First-principles data

r2SCAN+rVV10 gives a SnS2(130) slab (space group Ibam, #72) (remark: perhaps lowered by a distortion) a surface energy of 0.1 J/m2. r2SCAN+rVV10 gives a Pb2(BF4)F3(11-1) slab (space group P-1, #2) (remark: perhaps lowered by a distortion) a surface energy of 0.4 J/m2. r²SCAN predicts that the (001) surface of CuAl3 (space group P4/mmm) has a surface energy of 1.2 J/m2. r²SCAN gives the (11-20) surface of Y3Pd4 (space group R-3) a surface energy of 1.3 J/m2. r²SCAN gives the (110) surface of CoScCrO4 (space group Imma) a surface energy of 1.3 J/m2. r²SCAN gives an IrPd2Sb3(012) slab (space group Pnma, #62) a surface energy of 0.9 J/m2. r²SCAN gives the (230) surface of ScHf2Ge3 (space group Pnma) a surface energy of 1.1 J/m2. r²SCAN gives a Sr2ZrTiN4(101) slab (space group P4mm, #99) a surface energy of 1.3 J/m2.